Calculated properties

Calculations on AlBa<sub>2</sub>Pd<sub>2</sub> (space group C2/c) with r²SCAN yield a volume per atom of 27.2 A^3/atom.
Calculations on GaMg<sub>2</sub>Pd<sub>3</sub> (space group P-3m1) with r²SCAN yield a volume per atom of 15.1 A^3/atom.
Calculations on Al<sub>3</sub>BaPt (space group I4mm) with r²SCAN yield a volume per atom of 22.2 A^3/atom.
With r²SCAN, we obtain for Al<sub>5</sub>Ca<sub>2</sub>Zn<sub>3</sub> (space group P-4m2) a volume per atom of 19.6 A^3/atom.
With r2SCAN+rVV10, we obtain for As<sub>2</sub>S<sub>4</sub>Sr (space group Cc) a volume per atom of 25.5 A^3/atom.
Calculations on AgAu<sub>10</sub>Ga<sub>2</sub> (space group Fmmm) with r²SCAN yield a volume per atom of 18.9 A^3/atom.
Calculations on La3Ni2Rh2Si4 (space group Immm) with r²SCAN yield a volume per atom of 19.1 A^3/atom.
Calculations on Br2 Ce1 Cl4 Cs2 (space group I4/mmm, no. 139) with r2SCAN+rVV10 yield a volume per atom of 33.8 A^3/atom.